Computed values

When the elementary step *Si<sub>2</sub>H<sub>6</sub> → 2 *SiH<sub>3</sub> on Mo(321) in the presence of 3.6 preadsorbed N(CH<sub>3</sub>)<sub>2</sub> species per nm² (supercell area of 1.11 nm²) is calculated with harmonic transition-state theory on optB88-vdW//rev-vdW-DF2 (remark: the same calculation in rev-vdW-DF2 missed its lab check on clean surfaces' barriers; an adsorbed state may be short-lived; only a state on top of the layer, and a chemisorbed one may have been missed; it may split as it lands; the layer rearranges into a higher form than its reference, and a lower one may exist; getting through the layer probably has a higher barrier; only an estimate, as no saddle converged), the log10 of the rate constant of the forward reaction in s⁻¹ at 200 °C is 7.6, the log10 of the rate constant of the forward reaction in s⁻¹ at 300 °C is 8.0 and the log10 of the rate constant of the forward reaction in s⁻¹ at 400 °C is 8.3.
We ran r²SCAN on the point defect Mo<sub>Al</sub> in alpha-aluminium oxide (spin-polarized, total moment 0 μB at charge state -3 and 1 μB at charge state -4, not the lowest-energy structure but a metastable one at charge state -3) (remark: a lower electronic state was found; an unsure charge correction) and found that its generalised configuration coordinate offset ΔQ between the -3 and -4 charge states is 1.16 amu^½ Å and its maximum ionic displacement between the -3 and -4 charge states is 0.09 Å.
We ran binary-encounter-Bethe (BEB) theory on G0W0 levels//ωB97X-D3(BJ) on gaseous IrCl (name: iridium monochloride) (remark: not checked against measurements) and found that its total cross section for ionization by electron impact at 70 eV is 11.1 Å², its total cross section for ionization by electron impact at 100 eV is 10.6 Å², its total cross section for ionization by electron impact at 200 eV is 8.24 Å², its total cross section for ionization by electron impact at 500 eV is 4.80 Å² and its total cross section for ionization by electron impact at 1000 eV is 2.90 Å².
We ran r2SCAN on r2SCAN+rVV10 geometries on a surface F atom (bonded to Hf, and to Zr of the adsorbate; level with the adsorbate-free surface's top heavy atom) beside intact adsorbed ZrCp(NMe2)3 on fluorinated monoclinic HfO<sub>2</sub>(-111) with a surface F density of 18.3 × 10¹⁴ cm⁻² (surface coverage 0.76 nm⁻²) (remark: the surface is metastable, as it has a lower form; partly dissociated, with a bond stretched by over 18%; a bond of the surface opens) and found that its Bader atomic charge q(F) in the electronic ground state is -0.74 e and its Bader charge on core-ionised F, counting the hole's positive charge is -0.02 e.
When the reaction O-VO(OiPr)2* + H → O-VO(OiPr)* + iPrOH (ligand's removal by a hydrogen atom; following O-H* + VO(OiPr)3 → O-VO(OiPr)2* + iPrOH; the grafted V is bonded to one O of the surface) on hydroxylated (101) surface of α-cristobalite SiO<sub>2</sub>, 4.9 OH nm⁻², all single silanols (1.63 nm² supercell) is calculated with RPBE//r2SCAN+rVV10 (remark: not checked against measurements), the reactant adsorption energy (negative if bound) is 0.05 eV, the E(separated products) − E(separated reactants) is -1.10 eV, the reaction energy to the adsorbed product state, referenced to the separated reactants, before desorption is -1.47 eV and the desorption energy of the gaseous product is 0.37 eV.
When the gas-phase reaction TaCpCl4 → TaCl4 + Cp is calculated with a collision-limit estimate on r2SCAN-D4//PBE0-D3(BJ) (remark: not checked against measurements), the upper-limit estimate of log10(k<sub>∞</sub> / s⁻¹) at T = 200 °C is -8.1, the upper-limit estimate of log10(k<sub>∞</sub> / s⁻¹) at T = 300 °C is -3.2 and the upper-limit estimate of log10(k<sub>∞</sub> / s⁻¹) at T = 400 °C is 0.2.
We ran r2SCAN+rVV10 on Mo(CO)₆ on the 2×1 Ge(100) surface, each dimer half OH- and half H-terminated, with the OH ends all on one side of the row (coverage 0.78 × 10¹⁴ cm⁻², molecular state) and found that its deformation energy of the substrate is 0.12 eV, its deformation energy of the adsorbate is 0.03 eV, its interaction term of the adsorption energy, with adsorbate and surface in their deformed geometries is -0.75 eV and its non-local van der Waals contribution to the adsorption energy is -0.43 eV.
We ran RPBE//rev-vdW-DF2 on the MoO<sub>2</sub>Br<sub>2</sub>* + Si* → MoO<sub>2</sub>Br* + SiBr* step on Si-terminated Mo<sub>3</sub>Si(110) bearing a Si precoverage of 17.7 atoms per nm² (supercell area of 1.35 nm²) (remark: this method puts whole depositions too far uphill; the surface itself rearranges; an adsorbed state may be short-lived; the search may have missed a lower arrangement of the layer) and found that its energy change of the surface reaction, each species adsorbed on its own is -0.55 eV.
We ran LDA on Er-substituted polar orthorhombic Hf<sub>0.5</sub>Zr<sub>0.5</sub>O<sub>2</sub> with Er on 6.25% of cation sites and 1.56% of the O sites vacant to compensate it (biaxially strained (0%) (001) film, single Hf<sub>15</sub>Zr<sub>15</sub>Er<sub>2</sub>O<sub>63</sub> SQS, coherent polarization reversal by exchange of the polar and nonpolar spacer layers) (remark: the same calculation in r2SCAN+rVV10 missed its lab check; real films switch at far lower fields) and found that its intrinsic coercive field from max. dE/dP along the path, forward switching is 9.9 MV/cm and its ideal coercive field from the steepest point of the switching energy profile, backward is 7.9 MV/cm.
We ran TASK on V_Se+Cl near the a-HfO<sub>2</sub>/1L-WSe<sub>2</sub> interface (interface 1, 1.6 Å deep in the monolayer WSe<sub>2</sub>) (remark: one site in one model; one charge is only metastable; its depth differs with its charge; the same calculation in HSE06 missed its lab check) and found that its E(-2/-3) − E<sub>v</sub>, 1L-WSe<sub>2</sub> is 1.83 eV.
When the point defect N<sub>B</sub> in h-boron nitride (P6<sub>3</sub>/mmc) (at the measured lattice, charge +1, spin 1/2, about D3h symmetry, nucleus: N with 3 N at 1.38 Å, part of the defect and with the most spin) is calculated with HSE, the ¹⁴N isotropic hyperfine coupling constant is 38.7 MHz, the axial part b of the ¹⁴N hyperfine interaction (A∥ = a<sub>iso</sub> + 2b) is 32.6 MHz, the C<sub>Q</sub>(¹⁴N) is -5.89 MHz, the electric field gradient asymmetry parameter is 0.00, the atomic spin population (Voronoi partitioning) is 0.470 electrons and the spin-up minus spin-down s occupation in the atom's PAW sphere is 0.020 electrons.
We ran r²SCAN on a vanadium substitutional on Si complexed with the C self-interstitial in 4H-silicon carbide (P6<sub>3</sub>mc) (4H polytype, charge 0, Cs symmetry, local vibrational mode: the highest of 3, mainly a stretch of C-C) and found that its fraction of the mode's kinetic energy localized on the defect's C atom is 0.58, its fraction of the mode's kinetic energy on one C atom 1.35 Å from the defect C atom is 0.40 and its angle of the mode eigenvector to the crystallographic c axis at the defect's carbon atom is 82 degrees.
When a shorted MIM capacitor with a wurtzite Al<sub>0.67</sub>Sc<sub>0.33</sub>N(0001) dielectric and Pt(111) electrodes (8 cation planes thick, ordered alloy with zigzag chains of the rarer cation, fcc Pt strained to fit the film, abrupt single-domain model, with Mo in place of the metal of the electrode's first plane at its top interface, at the top electrode) is calculated with PBEsol on r2SCAN+rVV10 geometries (remark: the same calculation in r2SCAN+rVV10 missed its lab check; an electrode reconstructed; includes any change in the interface's bonding), the change in electron barrier height on polarisation reversal (pointing away from the electrode minus towards it) is -0.63 eV.
When a shorted metal-ferroelectric-metal structure of Pca2_1 Hf<sub>0.5</sub>Zr<sub>0.5</sub>O<sub>2</sub>(001) with O-terminated RuO<sub>2</sub>(100) as top and bottom electrodes (8 cation planes thick, ordered alloy, rutile RuO2 strained to fit the film, abrupt single-domain model, polarization counted from cubic fluorite, with 1 O removed for each outermost cation at its top interface, polarized away from the top interface, at the interface that the polarization points toward) is calculated with r2SCAN+rVV10 (remark: not checked against measurements; an electrode reconstructed; the film reconstructed here), the number of contacts per unit area between film Hf and electrode O atoms is 5.0 per nm², the minimum d(Hf–O) across the interface (film Hf, electrode O) is 2.01 Å, the mean contact distance d(Hf_film–O_electrode) is 2.08 Å, the number of contacts per unit area between film Hf and electrode Ru atoms is 7.6 per nm², the minimum d(Hf–Ru) across the interface (film Hf, electrode Ru) is 2.68 Å and the mean contact distance d(Hf_film–Ru_electrode) is 3.32 Å.
We ran HSE on the point defect Cd<sub>Sn</sub> in tetragonal rutile stannic oxide (charge 0, spin 1, about D2h symmetry, nucleus: O with 2 Sn at 2.04 to 2.05 Å and 1 Cd at 2.15 Å, with the most spin, mean of 4 alike) and found that its isotropic ¹⁷O hyperfine constant A<sub>iso</sub> is -20.5 MHz, its ¹⁷O dipolar hyperfine coupling T (A∥ = a<sub>iso</sub> + 2T) is -22.0 MHz, its ¹⁷O nuclear quadrupole coupling e²Qq/h is 8.57 MHz, its electric field gradient asymmetry parameter is 0.41, its atomic spin population (Voronoi partitioning) is 0.267 electrons and its spin-up minus spin-down s occupation in the atom's PAW sphere is 0.007 electrons.
When a free-standing (100) film of 6 cation layers cut from polar orthorhombic (Pca21) Hf0.5Zr0.5O2 (polar axis c, Hf and Zr in alternate planes, bare) is calculated with PBEsol on r2SCAN+rVV10 geometries (remark: not checked against measurements; it may have no barrier to the lower form; only metastable), the γ<sub>surf</sub> (mean of both faces) is 1.5 J/m², the energy above the bulk monoclinic (P21/c) polymorph is 464.7 meV per cation and the vacuum-level shift on going from the negatively to the positively polarised face is -0.18 eV.
We ran PBEsol ΔSCF on r2SCAN geometries on Nb<sub>W</sub>–V<sub>Se</sub> in 2H-tungsten diselenide (2H polytype, at the measured lattice, charge -1, atom: Se with 2 W at 2.50 Å and 1 Nb at 2.54 Å, 2.5 Å from the defect) (remark: such values missed their lab check, which had only other elements) and found that its change in selenium 3d binding energy from its perfect-crystal value is -0.69 eV.
We ran r2SCAN+rVV10 on a surface W atom (bonded to 10 W, and to Cl of the adsorbate; level with the adsorbate-free surface's top heavy atom; one of 2 alike) beside reacted SiCl2 (split into ClSi (on W) and Cl (on W)) on clean W(110) (surface coverage 0.88 nm⁻²) (remark: other products may be lower) and found that its W-W bond length (min) is 2.66 Å, its longest W–W bond is 3.20 Å and its tungsten–chlorine bond distance to the adsorbate is 2.48 Å.
We ran PBEsol on r2SCAN geometries on Cd on Mo's site in MoN (Pnma) (rich limits set by the pure elements or spontaneous vacancies, ignoring other compounds) (remark: not checked against measurements; the perfect host can distort, which makes this less sure) and found that its dissolution energy of Cd from bulk Cd (Mo-rich) is 3.39 eV and its dissolution energy of Cd from bulk Cd (N-rich) is 2.32 eV.
When the 14 O atoms (those within 4 Å of the defect) at an O vacancy holding one H (charge +1; as H on metal; the missing O was bonded to 3 Ga; nearest metals Ga at 1.7 Å, Ga at 1.9 Å, Ga at 2.3 Å, Ga at 3.0 Å and Ga at 3.7 Å) in non-crystalline Ga<sub>2</sub>O<sub>3</sub> is calculated with r²SCAN (remark: not checked against measurements; a learned potential made the glass; without the cell's charged background, about 0.2 eV higher per unit of positive charge), the site-averaged initial-state O 1s CLBE shift relative to the same sites without the defect is 0.23 eV.
We ran transition-state theory on PBEsol with r2SCAN+rVV10's prefactor on a single Pt adatom on Cu(100) with both in-plane lattice constants reduced by 1.5% (remark: not checked against measurements; the prefactor is assumed, and may be tenfold off) and found that its rate per path of the adatom exchange mechanism with a surface-layer atom at 25 °C is 9.4e-05 s⁻¹, its rate per path of the adatom exchange mechanism with a surface-layer atom at 100 °C is 0.19 s⁻¹, its rate per path of the adatom exchange mechanism with a surface-layer atom at 250 °C is 1100 s⁻¹ and its rate per path of the adatom exchange mechanism with a surface-layer atom at 400 °C is 130000 s⁻¹.
We ran r2SCAN+rVV10 on a loss peak (mostly the O-H stretch of hydrogen-bonded OH bonded to Ga and In) in the infrared difference spectrum (after less before, reacting groups only, field normal to the surface, 20 cm-1 line width) of the step O-H* + O-AlMe2* → (O)2AlMe* + CH4 (earlier: AlMe3 monomer binds at O-H and loses Me as CH4) on amorphous InGaZnO<sub>4</sub> slab bearing 6.9 OH per square nanometer of surface (1.2 nm² surface cell) (remark: such values missed their lab check in r2SCAN+rVV10; one small patch, and a learned potential made the glass; noisy force constants; the product may have lower forms) and found that its vibrational frequency in the harmonic approximation is 3444 cm^-1.
When an ordered alloy with boron at a site fraction x = 1/8 on the gallium sublattice of gallium(III) nitride (GaN) (P6<sub>3</sub>mc) (wurtzite-type, uncharged Ga<sub>7</sub>BN<sub>8</sub> cell in space group P3m1, [0001] tensile loading with all other stresses relaxed to zero) is calculated with r²SCAN, the elastic strain energy per atom under a tensile strain of 1% is 1.2 meV/atom, the elastic strain energy per atom under a tensile strain of 2.5% is 7.8 meV/atom, the elastic strain energy per atom under a tensile strain of 5% is 30.8 meV/atom, the elastic strain energy per atom under a tensile strain of 6.2% is 47.3 meV/atom, the elastic strain energy per atom under a tensile strain of 7.5% is 66.5 meV/atom and the elastic strain energy per atom under a tensile strain of 8.1% is 76.7 meV/atom.
We ran RPBE on r2SCAN+rVV10 geometries on a shorted metal-ferroelectric-metal structure of Pca2_1 HfO<sub>2</sub>(001) with Ti-terminated TiN(111) as top and bottom electrodes (8 cation planes thick, rock-salt TiN strained to fit the film, abrupt single-domain model, polarization counted from cubic fluorite, with 1/2 O removed and 1/2 F added for each outermost cation at its top interface, polarized away from the top interface) (remark: not checked against measurements) and found that its internal electric field along the film normal (positive along the polarization) is -0.1 MV/cm.
When the gas-phase ligand-exchange reaction GaHF<sub>2</sub> + AlH<sub>3</sub> → GaH<sub>2</sub>F + AlH<sub>2</sub>F is calculated with ωB97M-V//ωB97X-D3(BJ) (remark: not checked against measurements), the heat of reaction ΔH at 298 K is -101.2 kJ mol⁻¹, the Δ<sub>r</sub>G(100 °C, 1 bar) is -104.6 kJ mol⁻¹, the Δ<sub>r</sub>G(200 °C, 1 bar) is -105.5 kJ mol⁻¹, the Δ<sub>r</sub>G(300 °C, 1 bar) is -106.3 kJ mol⁻¹ and the Δ<sub>r</sub>G(400 °C, 1 bar) is -107.1 kJ mol⁻¹.
We ran transition-state theory on HSE06-D3(BJ) on r2SCAN+rVV10 geometries on one F atom on free-standing graphene with a single C vacancy whose 3 rim atoms are replaced by N (remark: not checked against measurements; the atom probably desorbs more easily than it passes; rough, by a factor of ten or more; no tunnelling) and found that its log₁₀(k/s⁻¹) for through-sheet barrier crossing from the landing site at 25 °C is -54.6 and its log₁₀(k/s⁻¹) for through-sheet barrier crossing from the landing site at 400 °C is -17.2.
We ran r2SCAN+rVV10 on a single O<sub>2</sub> molecule on a pristine free-standing InSe monolayer (physisorbed) (remark: the molecule can also react with the sheet) and found that its distance d<sub>CM</sub> along the surface normal from the sheet's mid-plane to the centre of mass is 5.69 Å, its molecular-axis tilt from the membrane normal is 81 degrees, its atoms-in-molecules (AIM) net charge of the molecule is -0.01 e, its min. r(O_mol···Se_sheet) is 3.61 Å, its min. r(O_mol···In_sheet) is 4.20 Å and its r(O-O) of the molecule is 1.223 Å.
When interstitial O near the interfaces of HfO<sub>2</sub> over SiO<sub>2</sub> on Si(110) (0.0 Å inside amorphous SiO<sub>2</sub> from interface 1 between SiO<sub>2</sub> and the upper (110) surface of Si, coordinated by 2 Si (q = +2) or 2 Si (q = 0)) is calculated with HSE (remark: one site in one model; shallow levels aren't counted), the stable charge state throughout the Si band gap is 0.00 e.
When cubic scandium trialuminide (Al<sub>3</sub>Sc) (Pm-3m) (L1_2 structure, at 4 GPa hydrostatic pressure, uniaxial tension along [100], other stresses relaxed, stress and strain measured from the pressurized state) is calculated with r²SCAN (remark: past the first instability in r2SCAN), the lateral strain in the [010] direction at 30% elongation is -3.8 %, the lateral strain in the [010] direction at 32.5% elongation is -4.0 % and the lateral strain in the [010] direction at 35% elongation is -4.4 %.
When subsurface S interstitial in Al-terminated γ-TiAl(110) (indices of the four-atom cell, 1.5 S atoms/nm², most stable site up to 2.15 Å deep) is calculated with BEEF-vdW on rescaled rev-vdW-DF2 geometries (remark: the same calculation in rev-vdW-DF2 missed its lab check on pure metals; metastable, as a structure with a displaced host atom lies lower), the S absorption energy relative to H<sub>2</sub>S(g) − H<sub>2</sub>(g) (negative if exothermic) is 0.32 eV and the relative energy (on-surface sulfur taken as zero) is 2.43 eV.
We ran ωB97X-D3(BJ) on the gas-phase oxidative addition Mo(EtCp)2 + Si2H6 → Mo(EtCp)2(SiH3)2 and found that its Mo Hirshfeld charge (first reactant) is 0.36 e, its length of the reacting Si–Si bond in the second reactant is 2.33 Å, its Mayer bond order of the reacting Si–Si bond in the second reactant is 0.95 and its Hirshfeld partial charge on Si at the reaction site of the second reactant is 0.2 e.
When a struck Mo lattice atom in molybdenum(IV) sulfide (MoS<sub>2</sub>) (polytype 2H, knock-on atom with 6 bonds to S, 150-atom box at 0 K, r2SCAN+rVV10 cell parameters, knock-on direction roughly 3° from [0001] and 48° away from heading toward a bonded neighbor, S atom 4.7 Å ahead lying 0.2 Å off the launch axis, initial kinetic energy 15.7 eV, one simulation) is calculated with r²SCAN (remark: not checked against measurements; run without spin, though a magnetic state lies lower), the stored energy E<sub>stored</sub> of the displacement damage after structural relaxation is 7.30 eV.